Computed values

PET-OMAD-S (machine-learned potential) gives 2H-ScCuO2 (+3.38% shear strain between [0001] and [11-20]) (remark: doubtful: differences from other cells or methods may come from unequal k-meshes, smearings or other settings) a lattice thermal conductivity (κ_xx + κ_yy + κ_zz)/3 at 300 K of 9.184 W m-1 K-1, a phonon thermal conductivity perpendicular to the c-axis at 300 K of 9.957 W m-1 K-1, a c-axis lattice thermal conductivity at 300 K of 7.637 W m-1 K-1 and a lattice thermal conductivity (κ_xx + κ_yy + κ_zz)/3 at 300 K with one isotope per element of 9.256 W m-1 K-1.

PET-OMAD-S (machine-learned potential) gives Al2 Ga3 In3 N8 [P3m1] a lattice thermal conductivity (κ_xx + κ_yy + κ_zz)/3 at 300 K of 50.64 W m-1 K-1, a phonon thermal conductivity perpendicular to the c-axis at 300 K of 65.45 W m-1 K-1, a c-axis lattice thermal conductivity at 300 K of 21.03 W m-1 K-1 and a lattice thermal conductivity (κ_xx + κ_yy + κ_zz)/3 at 300 K with one isotope per element of 53.03 W m-1 K-1.

PET-OMat-S (machine-learned potential) predicts that GeSi5 [I-4m2] has a lattice thermal conductivity (κ_xx + κ_yy + κ_zz)/3 at 300 K of 60.18 W m-1 K-1, a phonon thermal conductivity perpendicular to the c-axis at 300 K of 67.83 W m-1 K-1 and a lattice thermal conductivity (κ_xx + κ_yy + κ_zz)/3 at 300 K with one isotope per element of 66.61 W m-1 K-1.

PET-MAD-S 1.6 (machine-learned potential) predicts that tetragonal zirconium oxide (-2% biaxial strain in the (100) plane) has a lattice thermal conductivity (κ_xx + κ_yy + κ_zz)/3 at 300 K of 6.258 W m-1 K-1, a phonon thermal conductivity perpendicular to the c-axis at 300 K of 6.972 W m-1 K-1, a c-axis lattice thermal conductivity at 300 K of 4.828 W m-1 K-1 and a lattice thermal conductivity (κ_xx + κ_yy + κ_zz)/3 at 300 K with one isotope per element of 6.284 W m-1 K-1. Experimentally, unstrained ZrO2 (tetragonal (Y-TZP), P42/nmc) has a thermal conductivity of 3 W/(m K) (ceramic, yttria-stabilised). Experimentally, unstrained ZrO2 (tetragonal, P42/nmc) has a thermal conductivity of 2.5 W/(m K) (ceramic, 293 K, Y2O3-stabilised (Y-TZP)).

PET-OMAD-S (machine-learned potential) gives Al1 Ga2 N3 [I-4m2] (-1.6% uniaxial strain along [110]) a lattice thermal conductivity (κ_xx + κ_yy + κ_zz)/3 at 300 K of 104.7 W m-1 K-1, a phonon thermal conductivity perpendicular to the c-axis at 300 K of 116.7 W m-1 K-1 and a lattice thermal conductivity (κ_xx + κ_yy + κ_zz)/3 at 300 K with one isotope per element of 113.5 W m-1 K-1.

DFT-PBEsol predicts that ordered InP0.875As0.125 [F-43m] (remark: doubtful) has a lattice thermal conductivity (κ_xx + κ_yy + κ_zz)/3 at 300 K of 38.18 W m-1 K-1 and a lattice thermal conductivity (κ_xx + κ_yy + κ_zz)/3 at 300 K with one isotope per element of 38.34 W m-1 K-1.

PET-OMat-S (machine-learned potential) predicts that 4H-zinc(II) sulfide (-2.4% uniaxial strain along [11-20]) has a lattice thermal conductivity (κ_xx + κ_yy + κ_zz)/3 at 300 K of 27.54 W m-1 K-1, a phonon thermal conductivity perpendicular to the c-axis at 300 K of 28.56 W m-1 K-1, a c-axis lattice thermal conductivity at 300 K of 25.48 W m-1 K-1 and a lattice thermal conductivity (κ_xx + κ_yy + κ_zz)/3 at 300 K with one isotope per element of 29.84 W m-1 K-1. Measurements on unstrained ZnS (F-43m) find a thermal conductivity of 27 W/(m K) (m-ZnS grade). Measurements on unstrained ZnS (sphalerite, F-43m) find a thermal conductivity of 26.6 W/(m K) (single crystal, 273 K). Measurements on unstrained ZnS (wurtzite, P63mc) find a thermal conductivity of 27 W/(m K) (in the basal plane).

PET-MAD-S 1.6 (machine-learned potential) predicts that ordered Ge0.25Si0.75 [P-4m2] (at 1.5 GPa) has a lattice thermal conductivity (κ_xx + κ_yy + κ_zz)/3 at 300 K of 88.91 W m-1 K-1, a phonon thermal conductivity perpendicular to the c-axis at 300 K of 94.89 W m-1 K-1, a c-axis lattice thermal conductivity at 300 K of 76.95 W m-1 K-1 and a lattice thermal conductivity (κ_xx + κ_yy + κ_zz)/3 at 300 K with one isotope per element of 99.29 W m-1 K-1. In experiments on Ge0.25Si0.75 (alloy, amorphous), the thermal conductivity is 0.76 W/(m K) (298 K, sputtered film, out-of-plane), the thermal conductivity is 0.76 W/(m K) (298 K, cross-plane, sputtered film) and the thermal conductivity is 0.76 W/(m K) (film, differential 3-omega).

PET-OMAD-S (machine-learned potential) gives ilmenite-type magnesium metasilicate (+4.5% uniaxial strain along [0001]) a lattice thermal conductivity (κ_xx + κ_yy + κ_zz)/3 at 300 K of 15.72 W m-1 K-1, a phonon thermal conductivity perpendicular to the c-axis at 300 K of 18.09 W m-1 K-1, a c-axis lattice thermal conductivity at 300 K of 10.98 W m-1 K-1 and a lattice thermal conductivity (κ_xx + κ_yy + κ_zz)/3 at 300 K with one isotope per element of 15.94 W m-1 K-1. In the lab, unstrained MgSiO3 (enstatite, Pbca) shows a thermal conductivity of 4.47 W/(m K) (293 K) and a thermal conductivity of 4.34 W/(m K) (293 K).

PET-MAD-S 1.6 (machine-learned potential) predicts that LaTaO4 (lanthanum tantalate) [P2/c] has a lattice thermal conductivity (κ_xx + κ_yy + κ_zz)/3 at 300 K of 5.642 W m-1 K-1 and a lattice thermal conductivity (κ_xx + κ_yy + κ_zz)/3 at 300 K with one isotope per element of 5.644 W m-1 K-1.

PET-OMat-S (machine-learned potential) predicts that Al4 As1 N2 P1 [I-4] has a lattice thermal conductivity (κ_xx + κ_yy + κ_zz)/3 at 300 K of 37.63 W m-1 K-1, a phonon thermal conductivity perpendicular to the c-axis at 300 K of 39.56 W m-1 K-1, a c-axis lattice thermal conductivity at 300 K of 33.78 W m-1 K-1 and a lattice thermal conductivity (κ_xx + κ_yy + κ_zz)/3 at 300 K with one isotope per element of 37.64 W m-1 K-1.

PET-OMat-S (machine-learned potential) predicts that Mg2ZnC3N6 [C2/m] has a lattice thermal conductivity (κ_xx + κ_yy + κ_zz)/3 at 300 K of 4.379 W m-1 K-1 and a lattice thermal conductivity (κ_xx + κ_yy + κ_zz)/3 at 300 K with one isotope per element of 4.401 W m-1 K-1.